{"formula": "B4NP2As", "sg": "Amm2", "xc": "GGA-PBE", "volume per atom [Å3/atom]": 11}
{"formula": "tetragonal lithium zirconium tungsten oxide (Li2ZrWO6)", "sg": "P4/m", "xc": "GGA-PBE", "calculated E_gap [eV]": 2.2}
{"formula": "IrCoGe2", "sg": "P21", "xc": "MACE-MPA-0 (machine-learned potential)", "formation energy from the elements [eV atom⁻¹]": -0.2}
{"formula": "tausonite (TiSrO3)", "case": "+3% strain applied along the [111] axis", "xc": "rSCAN", "calculated E_gap [eV]": 2.0, "expt.": "unstrained TiSrO3 (cubic perovskite, Pm-3m): band gap 3.2 eV"}